Calculated properties

- Al_In with added H near the a-HfO$_2$/a-In$_3$GaZn$_2$O$_8$ interface, 1.5 Å deep in a-In$_3$GaZn$_2$O$_8$, measured from interface 1: hybrid DFT (HSE06) (remark: one site in one model; the passivant doesn't stay bonded at the defect; its depth differs with its charge) net spin moment (charge state +1) 0.00 μB
- complex of one oxygen vacancy and 2 fluorine atoms near the a-Al$_2$O$_3$/a-InGaZn$_4$O$_7$ interface, 0.4 Å deep in a-Al$_2$O$_3$, measured from interface 2: hybrid DFT (HSE06) (remark: one site in one model) net spin moment (charge state 0) 0.00 μB
- complex of one oxygen vacancy and 2 hydrogen atoms near the a-SiO$_2$/a-InGaZnO$_4$ interface, 5.6 Å deep in a-SiO$_2$, measured from interface 1: hybrid DFT (HSE06) (remark: one site in one model) net spin moment (charge state +1) 1 μB, largest Hirshfeld spin of one atom, on H (charge state +1) 0.86 μB
- interstitial carbon near the interfaces of SiO$_2$ on the polar basal faces of 4H-SiC, 2.1 Å into the amorphous SiO2 from interface 1, the Si face, (0001), of 4H-SiC against SiO2, bonded to 1 O at charge +2, bonded to 1 H + 1 O + 1 Si at charge -1: hybrid DFT (HSE06) (remark: one site in one model; the defect moves or rebonds away from this site) net spin moment (charge state -1) 1 μB, length of the C atom's shortest bond, to H (charge state -1) 1.088 Å, intrinsic atomic orbital (IAO) charge of the C atom (charge state -1) -0.37 e, largest Hirshfeld spin of one atom, on C (charge state -1) 0.50 μB
- N vacancy in the interfacial region of pseudomorphic Al$_{0.25}$Ga$_{0.75}$N on GaN(0001), 3.6 Å into the GaN from interface 2 (N-face (000-1) GaN against Al$_{0.25}$Ga$_{0.75}$N), site bonded to 4 Ga: hybrid DFT (HSE06) (remark: one site in one model) net spin moment (charge state +2) 1 μB, shortest distance across the vacancy, Ga-Ga (charge state +2) 3.51 Å, largest Hirshfeld spin of one atom, on Ga (charge state +2) 0.15 μB
- O vacancy with added F near the amorphous HfO$_2$/amorphous In$_2$O$_3$ interface, 2.4 Å deep in a-In$_2$O$_3$, measured from interface 1: hybrid DFT (HSE06) (remark: one site in one model) net spin moment (charge state +1) 0.00 μB, length of the F atom's shortest bond, to In (charge state +1) 2.228 Å, intrinsic atomic orbital (IAO) charge of the F atom (charge state +1) -0.50 e
- O vacancy with added F near the amorphous Al$_2$O$_3$/amorphous InGaZnO$_4$ interface, 2.0 Å deep in a-Al$_2$O$_3$, measured from interface 2: hybrid DFT (HSE06) (remark: one site in one model) net spin moment (charge state +1) 0.00 μB, length of the F atom's shortest bond, to Al (charge state +1) 1.785 Å, intrinsic atomic orbital (IAO) charge of the F atom (charge state +1) -0.48 e
- an O vacancy with added 2 H near the interface of amorphous HfO2 on amorphous InGaZn4O7, 0.9 Å into the amorphous InGaZn4O7 from interface 2: hybrid DFT (HSE06) (remark: one site in one model) net spin moment (charge state +2) 0.00 μB
- C interstitial impurity inside a free-standing trigonal-prismatic (2H) WS$_2$ monolayer: hybrid DFT (HSE06) (remark: the same atoms are lower as another defect; such sites, shapes and spins missed their lab check) net spin moment (charge 0) 0.0 μB, distance from the C atom to its nearest neighbour, W (charge 0) 2.02 Å, Bader charge of the C atom (charge 0) -0.74 e, net spin moment (charge -2) 0.0 μB, distance from the C atom to its nearest neighbour, S (charge -2) 1.72 Å, Bader charge of the C atom (charge -2) -0.80 e
- an O vacancy near the interface of orthorhombic Hf0.5Zr0.5O2(100) on amorphous SiO2, 1.8 Å into the orthorhombic Hf0.5Zr0.5O2 from interface 1, at a site bonded to 2 Hf + 1 Zr: hybrid DFT (HSE06) (remark: one site in one model) net spin moment (charge state +1) 1 μB, shortest distance across the vacancy, Hf-Hf (charge state +1) 3.50 Å, largest Hirshfeld spin of one atom, on Zr (charge state +1) 0.31 μB
- V_O + N near the interface of a-Al$_2$O$_3$ on bixbyite In$_2$O$_3$(001), 1.2 Å deep in a-Al$_2$O$_3$, measured from interface 1: hybrid DFT (HSE06) (remark: one site in one model) net spin moment (charge state +2) 1 μB, length of the N atom's shortest bond, to O (charge state +2) 1.375 Å, intrinsic atomic orbital (IAO) charge of the N atom (charge state +2) -0.29 e, largest Hirshfeld spin of one atom, on N (charge state +2) 0.70 μB
- regular Si-Si bond with added H and NH2 near the interface of SiO2 on Si(001) (model 2), distance from interface 1 into the Si: 1.9 Å: hybrid DFT (HSE06) (remark: one site in one model) net spin moment (charge state 0) 0.00 μB
- Mo adatom defect in free-standing monolayer MoS$_2$ (2H phase): hybrid DFT (HSE06) (remark: the same atoms are lower as another defect; such sites, shapes and spins missed their lab check) net spin moment (charge +1) 5 μB, net spin moment (charge -1) 3 μB
- Si vacancy near the heterointerface of Si$_{0.75}$Ge$_{0.25}$ coherently grown on Si(001), 4.8 Å into the Si$_{0.75}$Ge$_{0.25}$ from interface 1, site bonded to 4 Si: hybrid DFT (HSE06) (remark: one site in one model) net spin moment (charge state -1) 1 μB, shortest distance across the vacancy, Si-Si (charge state -1) 2.74 Å, largest Hirshfeld spin of one atom, on Si (charge state -1) 0.28 μB
- one Bi atom on free-standing monolayer 1T-SnS2 with two S vacancies, one in each face and as close as they can be, where it lands: r2SCAN+rVV10 (remark: the spin state depends on the k-mesh) net spin moment 1 μB
- Si dangling bond (backed by three N) near the interface of SiO2 on Si3N4, 2.0 Å deep in a-Si$_3$N$_4$, measured from interface 1: hybrid DFT (HSE06) (remark: one site in one model) net spin moment (charge state +1) 0.00 μB, length of the Si atom's shortest bond, to N (charge state +1) 1.638 Å, intrinsic atomic orbital (IAO) charge of the Si atom (charge state +1) 1.54 e
- fluorine atom replacing selenium in a free-standing 2H-WSe$_2$ monolayer: hybrid DFT (HSE06) (remark: such sites, shapes and spins missed their lab check) net spin moment (charge -1) 0.0 μB, distance from the F atom to its nearest neighbour, W (charge -1) 2.20 Å, Bader charge of the F atom (charge -1) -0.77 e
- rhodium atom replacing molybdenum in a free-standing 2H-MoSe$_2$ monolayer: hybrid DFT (HSE06) (remark: the spin is unsure; such sites, shapes and spins missed their lab check) net spin moment (charge +1) 0.0 μB
- single Cl atom on freestanding graphene with one C monovacancy, saddle-point configuration for penetration: rev-vdW-DF2 on r2SCAN+rVV10 geometries net spin moment 1 μB
- complex of one oxygen vacancy and 2 fluorine atoms near the a-Al$_2$O$_3$/a-In$_3$GaZn$_2$O$_8$ interface, 0.4 Å deep in a-Al$_2$O$_3$, measured from interface 1: hybrid DFT (HSE06) (remark: one site in one model) net spin moment (charge state 0) 0.00 μB
- Cl_Se point defect in 1L Janus MoSSe (2H), free-standing: hybrid DFT (HSE06) (remark: such sites, shapes and spins missed their lab check) net spin moment (charge -1) 2 μB, distance from the Cl atom to its nearest neighbour, Mo (charge -1) 2.51 Å, Bader charge of the Cl atom (charge -1) -0.62 e
- isolated selenium atom on freestanding graphene with a one-ring, six-atom nanopore whose 6 rim carbons are replaced by nitrogen, in the landing configuration: rev-vdW-DF2 on r2SCAN+rVV10 geometries net spin moment 0.00 μB
- C on Se's site in free-standing monolayer 1T-PtSe2: hybrid DFT (HSE06) (remark: such sites, shapes and spins missed their lab check) net spin moment (charge +1) 1 μB, distance from the C atom to its nearest neighbour, Pt (charge +1) 2.00 Å, Bader charge of the C atom (charge +1) -0.24 e, net spin moment (charge 0) 0.0 μB, distance from the C atom to its nearest neighbour, Pt (charge 0) 2.04 Å, Bader charge of the C atom (charge 0) -0.26 e
- Ge vacancy near the interface of SiO2 on relaxed Si0.75Ge0.25(001), 7.9 angstroms inside the Si$_{0.75}$Ge$_{0.25}$ from interface 1, at a site with 1 Ge and 3 Si bonds: hybrid DFT (HSE06) (remark: one site in one model) net spin moment (charge state +1) 1 μB, shortest distance across the vacancy, Si-Ge (charge state +1) 3.34 Å, largest Hirshfeld spin of one atom, on Si (charge state +1) 0.45 μB
- an adatom of I on free-standing monolayer h-BN: hybrid DFT (HSE06) (remark: such sites, shapes and spins missed their lab check) net spin moment (charge +1) 0.0 μB, distance from the I atom to its nearest neighbour, N (charge +1) 2.14 Å, Bader charge of the I atom (charge +1) 0.43 e, net spin moment (charge 0) 1 μB, distance from the I atom to its nearest neighbour, N (charge 0) 3.07 Å, Bader charge of the I atom (charge 0) -0.08 e
- As dangling-bond defect (Ga2In back-bonded) in the near-interface region of the Al$_2$O$_3$/In$_{0.5}$Ga$_{0.5}$As(110) stack, d = 1.0 Å from interface 2 into In$_{0.5}$Ga$_{0.5}$As, lower In$_{0.5}$Ga$_{0.5}$As(110)/Al$_2$O$_3$ interface: hybrid DFT (HSE06) (remark: one site in one model) net spin moment (charge state -1) 0.00 μB, length of the As atom's shortest bond, to Ga (charge state -1) 2.411 Å, intrinsic atomic orbital (IAO) charge of the As atom (charge state -1) -0.26 e
- an extra Co atom in hydrogenated amorphous silicon carbide (SiC:H) with 42% H, charge -1, mean over cells' lowest sites: DFT (r2SCAN) (remark: the glass is a bond-switching model) net spin moment 0 μB
- O vacancy near the interface of the (001) face of monoclinic HfO$_2$ on amorphous SiO$_2$, mixed Hf/Si coordination (1 Hf, 1 Si), 0.6 Å inside a-SiO$_2$ from interface 1: hybrid DFT (HSE06) (remark: one site in one model) net spin moment (charge state -1) 1 μB, shortest distance across the vacancy, Si-Hf (charge state -1) 2.69 Å, largest Hirshfeld spin of one atom, on Hf (charge state -1) 0.66 μB